DFT results

At the r²SCAN level, CaPd4In6 (I-42m) shows a volume of 22.1 A^3/atom.
According to r²SCAN, monoclinic K3Sc2NpS6 (C2/m) has a K 3p orbital occupancy per atom of 6.0, a mean energy of the filled potassium 3p states measured from the valence band edge of -14.57 eV, a Sc 3d orbital occupancy per atom of 1.5, a Np 6d orbital occupancy per atom of 2.0, a Np 5f orbital occupancy per atom of 4.2 and a mean energy of the filled neptunium 5f states measured from the valence band edge of -0.35 eV.
At the r²SCAN level, tetragonal Sr2YRh4Sn3 (P-4m2) shows an Y 4d orbital occupancy per atom of 2.1, a normalized first moment of the occupied Y 4d projected density of states about EF of -2.45 eV, a Rh 4d orbital occupancy per atom of 8.6, a normalized first moment of the occupied Rh 4d projected density of states about EF of -2.31 eV, a Sn 5s orbital occupancy per atom of 1.4 and a normalized first moment of the occupied Sn 5s projected density of states about EF of -7.90 eV.
According to r2SCAN+rVV10, triclinic GaSe2 (P-1) has a volume of 26.6 A^3/atom.
According to r2SCAN+rVV10, monoclinic C12H18Au2CuN6 (P2_1) has a ΔHf of -0.01 eV/atom.
At the r²SCAN level, tetragonal Ca8AsP5 (I-4) shows a volume of 23.9 A^3/atom.
At the r²SCAN level, hexagonal Hf6FeSn2 (P-62m) shows a 5d-projected local density of states at the Fermi level per eV per hafnium atom of 0.81, a 3d-projected local density of states at the Fermi level per eV per iron atom of 0.86, a 5s-projected local density of states at the Fermi level per eV per tin atom of 0.011 and a 5p-projected local density of states at the Fermi level per eV per tin atom of 0.16.
At the r²SCAN level, cubic MnCoRuGe (F-43m) shows an avg. Bader charge (Mn) of 0.71 e, an avg. Bader charge (Co) of -0.03 e, an avg. Bader charge (Ru) of -0.74 e and an avg. Bader charge (Ge) of 0.06 e.
At the GW (G0W0@r2SCAN) level, norsethite barium magnesium carbonate (R-3m) shows a calculated bandgap energy of 7.65 eV.
At the r²SCAN level, trigonal NaCuMgF6 (P312) shows a largest on-site spin moment (sphere-integrated) of 1.22 μB.
According to r²SCAN, hexagonal Y3AgCd3Ga2 (P-62m) has an average atomic basin volume of yttrium from Bader analysis of 17.2 Å3, an average atomic basin volume of silver from Bader analysis of 23.5 Å3, an average atomic basin volume of cadmium from Bader analysis of 24.0 Å3 and an average atomic basin volume of gallium from Bader analysis of 26.8 Å3.
At the r²SCAN level, rhombohedral Sc8CO3N3 (R-3m) shows an electronic density of states at the Fermi level N(EF) of 0.31 per eV per atom.